First-principles data

Q: What does r2SCAN+rVV10 give for Ag2Cr2O7 (silver(I) dichromate) (space group P-1)?
A: The adhesion energy per unit area on Au(111) calculated with r2SCAN+rVV10 is 0.73 J/m^2, the excess energy per unit area of the interface with gold (111) at the r²SCAN+rVV10 level is 0.84 J/m^2 and the r2SCAN+rVV10 wetting ratio with Au(111) is 0.30.